| Formula | Space group | Method | Result |
|---|---|---|---|
| Ca2Ni3Ga2 | C2/m | r²SCAN | average Bader volume per Ca atom 14.8 Å³; average Bader volume per Ni atom 19.0 Å³; average Bader volume per Ga atom 19.3 Å³ |
| AsZn | Cm | r²SCAN | average Bader volume per Zn atom 15.4 Å³; average Bader volume per As atom 25.9 Å³ |
| CuInNbNi | F-43m | r²SCAN | average Bader volume per Nb atom 14.8 Å³; average Bader volume per Ni atom 14.3 Å³; average Bader volume per Cu atom 13.6 Å³; average Bader volume per In atom 16.7 Å³ |
| B2CIr2La | I4/mmm | r²SCAN | average Bader volume per La atom 18.4 Å³; average Bader volume per Ir atom 17.9 Å³; average Bader volume per B atom 5.1 Å³; average Bader volume per C atom 14.3 Å³ |
| Fe4IrNi15 | P4/mmm | r²SCAN | average Bader volume per Fe atom 10.2 Å³; average Bader volume per Ni atom 10.9 Å³; average Bader volume per Ir atom 16.0 Å³ |
| AlBiSe2 | C2/c | r2SCAN+rVV10 | average Bader volume per Bi atom 33.8 Å³; average Bader volume per Al atom 5.3 Å³; average Bader volume per Se atom 30.2 Å³ |
| AlNbO4 | C2/m | r²SCAN | average Bader volume per Al atom 3.3 Å³; average Bader volume per Nb atom 9.4 Å³; average Bader volume per O atom 14.3 Å³ |
| Ga2Ge2InRhSc3 | Amm2 | r²SCAN | average Bader volume per Sc atom 11.9 Å³; average Bader volume per Rh atom 21.9 Å³; average Bader volume per In atom 20.7 Å³; average Bader volume per Ga atom 16.7 Å³; average Bader volume per Ge atom 25.5 Å³ |
| CNa2O7SiV | P2_1/m | r2SCAN+U | average Bader volume per Na atom 9.0 Å³; average Bader volume per V atom 7.0 Å³; average Bader volume per Si atom 2.8 Å³; average Bader volume per C atom 3.4 Å³; average Bader volume per O atom 16.8 Å³ |
| FeNi | Fd-3m | r²SCAN | average Bader volume per Fe atom 10.9 Å³; average Bader volume per Ni atom 11.5 Å³ |
| AlCaPd4Sn2 | R-3m | r²SCAN | average Bader volume per Ca atom 14.0 Å³; average Bader volume per Pd atom 21.7 Å³; average Bader volume per Al atom 6.9 Å³; average Bader volume per Sn atom 21.1 Å³ |
| Ba2GdBiO6 | C2/m | r²SCAN | average Bader volume per Ba atom 23.7 Å³; average Bader volume per Gd atom 13.9 Å³; average Bader volume per Bi atom 12.2 Å³; average Bader volume per O atom 14.7 Å³ |
| ScY2 | C2/m | r²SCAN | average Bader volume per Y atom 29.9 Å³; average Bader volume per Sc atom 27.9 Å³ |
| GeNdRu | P4/nmm | r²SCAN | average Bader volume per Nd atom 22.8 Å³; average Bader volume per Ru atom 18.4 Å³; average Bader volume per Ge atom 22.4 Å³ |
| HfMnPt2 | P4/mmm | r²SCAN | average Bader volume per Hf atom 12.1 Å³; average Bader volume per Mn atom 11.3 Å³; average Bader volume per Pt atom 20.5 Å³ |
| CuAg9 | Pmmm | r²SCAN | average Bader volume per Cu atom 13.6 Å³; average Bader volume per Ag atom 17.1 Å³ |
| Cr3Cs3NdO12 | C2/c | r²SCAN | average Bader volume per Cs atom 36.5 Å³; average Bader volume per Nd atom 16.0 Å³; average Bader volume per Cr atom 7.2 Å³; average Bader volume per O atom 17.6 Å³ |
| AlGa4Y | Pmma | r²SCAN | average Bader volume per Y atom 15.4 Å³; average Bader volume per Ga atom 20.2 Å³; average Bader volume per Al atom 15.0 Å³ |
| Ag5F2S2 | C2/m | r²SCAN | average Bader volume per Ag atom 19.1 Å³; average Bader volume per S atom 20.8 Å³; average Bader volume per F atom 12.8 Å³ |
| TlInSn2Cl8 | P-1 | r2SCAN+rVV10 | average Bader volume per Tl atom 30.6 Å³; average Bader volume per In atom 13.7 Å³; average Bader volume per Sn atom 23.8 Å³; average Bader volume per Cl atom 29.2 Å³ |
| C32H28Br2CuN4 | P-1 | r2SCAN+rVV10 | average Bader volume per N atom 11.3 Å³; average Bader volume per H atom 6.4 Å³; average Bader volume per Cu atom 12.4 Å³; average Bader volume per C atom 10.7 Å³; average Bader volume per Br atom 38.5 Å³ |
| CaGaSr2 | P4/mmm | r²SCAN | average Bader volume per Sr atom 25.9 Å³; average Bader volume per Ca atom 55.1 Å³; average Bader volume per Ga atom 48.4 Å³ |
| Cl6InK2Rb3 | C2/m | r2SCAN+rVV10 | average Bader volume per Rb atom 28.4 Å³; average Bader volume per K atom 21.7 Å³; average Bader volume per In atom 31.9 Å³; average Bader volume per Cl atom 38.5 Å³ |
| Fe2GaZr6 | Immm | r²SCAN | average Bader volume per Zr atom 18.7 Å³; average Bader volume per Fe atom 20.7 Å³; average Bader volume per Ga atom 25.5 Å³ |